Simulation summary

With DFT-HSE06, we obtain for CuBiBaS2Se (Cmcm, #63) a calculated band gap of 2.18 eV. Calculations on CoRuV6 (Pm-3, #200) (-0.5% uniaxial deformation along [001]) with DFT-r2SCAN yield a calculated band gap of 0.00 eV. With GW (G0W0@HSE06), we obtain for Mg2Zn2SeTe3 (P-4m2) a calculated band gap of 3.14 eV. Calculations on V2O5 (vanadium pentoxide) (Pbam, #55) (strained +3% in shear between [010] and [001]) with DFT-PBEsol (remark: doubtful: it relaxed to a cell whose proportions differ from the given one's by over 8%) yield a calculated band gap of 1.17 eV. As measured, unstrained V2O5 (Pmmn) has a band gap of 2.3 eV. With HISS, we obtain for Fe3As2O8 (P-1, #2) (biaxial ε_∥ = -1%, (001) plane) a calculated band gap of 3.76 eV. Calculations on PbGe2SeTe2 (I4/mmm, #139) with DFT-PBEsol yield a calculated band gap of 0.17 eV. With HSEsol, we obtain for PdTe (palladium monotelluride) (P63mc, #186) (remark: doubtful: it relaxed to a cell whose proportions differ from the given one's by over 8%) a calculated band gap of 0.00 eV. In experiments on PdTe (NiAs type, P63/mmc), the band gap is 0 eV (a metal, no gap). Calculations on C4H12Br4FeP (F-43m) (at 1 GPa) with DFT-r2SCAN yield a calculated band gap of 1.70 eV.